Simulation summary

Crystal & Space group & Functional & Mean distance from Si to its 2 nearest neighbours [Å] \\
\hline
ordered RbKZnSi₀.₅Ge₀.₅ & Amm2, #38 & DFT (PBEsol) & 2.355 \\